First-principles data

| compound | space group | case | theory | empty surface states below conduction bottom [eV] | tensile surface stress averaged over directions [N/m] |
|---|---|---|---|---|---|
| OsSbS | P2_1/c | (100)-oriented surface, terminated by Sb over Os | r2SCAN | 1.23 | 1.2 |
| Ca2SbF | Cmce | (001)-oriented surface, terminated by a half layer of Ca over F | r²SCAN+rVV10 | 0.74 | 0.3 |